Computed values

With r2SCAN, we obtain for titanium on the copper site in chalcostibite copper antimony disulfide (12.5% Ti) (remark: doubtful: the moment doesn't fit the electron count, so bands are partly filled on this k-mesh) a computed energy separation between the highest filled and lowest empty states of 0.000 eV. Calculations on arsenic on the selenium site (site 1 of 6) in ZnCs2P2Se6 (space group P-1) (1 in 24) with N12 (remark: doubtful: it includes the strain energy of another functional's geometry) yield a ΔE_sub of 1.58 eV.